compound	symmetry	system	method	remark	result
Sn2Ge2SSe3	Pm	atomically thin sheet, thickness of 2 layers	rev-vdW-DF2	doubtful	cleavage energy 0.42 J/m²
zincblende MgSe	-	Al_Mg, Al doping level: 12.5%	PBEsol	doubtful	net spin moment of the cell 0.090 μB; largest spin moment on one atom 0.014 μB
WMoN2	P6_3/mmc	C_N, 1 of 16 replaced	PBE	doubtful: it includes the strain energy of another functional's geometry	substitution energy 0.37 eV
Be4ReGa	F-43m	V_Ga^{×}, relative to the pure elements, supercell of 24 atoms	MACE-MPA-0 (machine-learned potential)	-	defect formation energy 2.49 eV